Simulation summary

PET-MAD-S 1.6 (machine-learned potential) predicts that HfTi5Si4 in P4/m has a bulk modulus of 126 GPa. DFT-PBEsol predicts that MgCd3SeSTe2 in Cm, monoclinic has a bulk modulus of 46 GPa. DFT-r2SCAN gives BaHCl in P4/nmm, tetragonal a bulk modulus of 36 GPa. PBE0 gives half-Heusler TiNiGe in F-43m, cubic a bulk modulus of 166 GPa. DFT-PBEsol gives Cu2CdIn2Se5 in Cm, monoclinic a bulk modulus of 60 GPa. MACE-MPA-0 (machine-learned potential) predicts that B2Al8P2SbAs7 in Pm has a bulk modulus of 81 GPa. MACE-MPA-0 (machine-learned potential) predicts that Sr4ZnCdO6 in C2/m has a bulk modulus of 85 GPa. DFT-PBEsol gives LaPd5Al2 in I4/mmm, tetragonal a bulk modulus of 140 GPa. DFT-r2SCAN gives Ba3Cu6Si2Ge in C2/m, monoclinic a bulk modulus of 62 GPa. PET-OMAD-S (machine-learned potential) predicts that HfTa4C4 in I4/m, tetragonal has a bulk modulus of 239 GPa. DFT-PBEsol predicts that AuZn5 in P-62m, hexagonal has a bulk modulus of 113 GPa. SevenNet-0 (machine-learned potential) gives RbSr2TaO5 in Immm, orthorhombic a bulk modulus of 90 GPa. DFT-r2SCAN predicts that Cs4STe in R-3m has a bulk modulus of 13 GPa. PET-OMat-S (machine-learned potential) gives Ga5N2PAs2 in R3m, rhombohedral a bulk modulus of 80 GPa. MACE-MPA-0 (machine-learned potential) gives BeHg2Te3 in Cmc21, orthorhombic a bulk modulus of 40 GPa. DFT-PBEsol predicts that NbPtGe in P-6m2, hexagonal has a bulk modulus of 213 GPa.